Computed values

Crystal, Symmetry, Case, Method, Remark, Result
GaGeO3, P-31m, "Al on the Ga site, 1 in 6", MS2, doubtful: it includes the strain energy of another functional's geometry, energy of substitution -3.18 eV
URuSb, P-62m, "Ir substituting for Ru (next to 3 Sb and 6 U), 1 in 9", LDA, doubtful: it includes the strain energy of another functional's geometry, energy of substitution -0.28 eV
CuGaSiO4, I2_12_12_1, -, r2SCAN, -, a-axis length 6.724 Å; b 6.768 Å; unit-cell edge length c 6.917 Å
HfTi2C3, I4/mmm, -, PBEsol, -, enthalpy of formation -0.90 eV atom⁻¹
Ta4W3, Cm, "(010) surface, 8.0 Å film", HSE06, doubtful: it includes the strain energy of another functional's geometry, γ_surf 3.54 J/m2
Li4Ba3Bi4, C2/m, "Ge on the Bi site (6-fold site), 1 in 12", r2SCAN, -, a-axis length 9.338 Å; b 16.75 Å; unit-cell edge length c 5.087 Å; average distance from the impurity site to the 6 nearest atoms 2.879 Å; relative change in volume per atom -1.121 %
TiTaMo2, P4/mmm, "Hf on the Ta site, 1 in 8", PET-OMat-S (machine-learned potential), -, energy of substitution 0.54 eV
ordered AlTa0.5Nb0.5O4, Cm, "N on the O site (site 8 of 8), 12.5% N", rev-vdW-DF2, -, total spin moment m_s of the cell 1 μB; maximum site-projected spin moment 0.484 μB
LaNi4Si2, I4/mcm, -, PET-OMat-S (machine-learned potential), -, polycrystalline shear modulus in the Voigt-Reuss-Hill approximation 28.05 GPa; Young's modulus (Voigt–Reuss–Hill average) 79.00 GPa; stiffness matrix element C11 242.3 GPa; stiffness matrix element C12 110.1 GPa; stiffness matrix element C13 72.85 GPa; stiffness matrix element C33 296.9 GPa
(001)-oriented FeZn2 surface, Cmcm, 6.3 Å film, PBEsol, -, E_vac − E_F 4.70 eV
La2C2N4O, C2/c, "Br substituting for O, 1 in 6", r2SCAN, -, total spin moment m_s of the cell 1 μB; maximum site-projected spin moment 0.096 μB
(010)-oriented Ta4Ga2N surface, Pbam, 14.7 Å film, SevenNet-l3i5 (machine-learned potential), -, γ_surf 2.33 J/m2